Computed values

Calculations on a ferroelectric o-phase (Pca21) HfO2 (001) layer between two grounded Mo (110) contacts (8 cation planes thick, bcc Mo strained to fit the film, abrupt single-domain model, polarization counted from cubic fluorite, with 1/2 N added for each outermost cation at its top interface, polarized away from the top interface) with PBEsol on r²SCAN+rVV10 geometries (remark: not checked against measurements; includes any change in the interface's reconstruction) yield an energy change from the stoichiometric interface (relative to N2 at 0 K, uncorrected) of -1.95 eV per N added. With r²SCAN+rVV10, we obtain for a short-circuited TiN(111)/AlN(0001)/TiN(111) capacitor with a wurtzite film and Ti-terminated electrodes (8 cation planes thick, rock-salt TiN strained to fit the film, abrupt single-domain model, with 1/3 N added for each outermost cation at its top interface, polarized away from the top interface) (remark: not checked against measurements; includes any change in the interface's reconstruction) an energy change from the stoichiometric interface (relative to N2 at 0 K, uncorrected) of 0.29 eV per N added.